Na₂SnMoN₄ (I4̄, #82); DFT (PBEsol); cell volume per atom: 15.4 A^3/atom
Cd₂HfZrN₄ (P2/m, #10); DFT (PBEsol); density ρ: 9.107 g cm⁻³; avg. NN distance rNN: 2.267 Å; unit cell dimension a: 5.681 Å; lattice parameter b: 3.290 Å; c: 5.699 Å; β angle of the conventional unit cell: 109.5 deg
PbSi6CGe6 (Cm), +1% biaxial strain in the (001) plane, other dimensions held; BEEF-vdW; strain energy per atom: 2.069 meV per atom; average in-plane stress (tensile positive): 1.618 GPa
RuCoNi2Si8 (R-3m), at 3 GPa; DFT (r2SCAN); cell volume per atom: 13.0 A^3/atom
W2MoS4Se2 (P-6m2); rev-vdW-DF2; cell volume per atom: 19.4 A^3/atom
Mg₄HgPbSe₄Te₂ (Cm, #8), +3% isotropic strain within the (010) plane; SCAN+rVV10; directionally averaged hole effective mass (harmonic mean): 0.831 m0
Cu₄PtNi (Pm, #6); MACE-MPA-0 (machine-learned potential); cell volume per atom: 12.5 A^3/atom
CoPdAs (P4/nmm); DFT (PBEsol); stiffness matrix element C33: 333.5 GPa; stiffness matrix element C44: 40.11 GPa; Poisson's ratio (Voigt–Reuss–Hill average): 0.369; longitudinal wave velocity of the polycrystalline aggregate: 5.134 km/s; polycrystalline shear wave velocity: 2.339 km/s; Debye characteristic temperature from elastic data: 330.4 K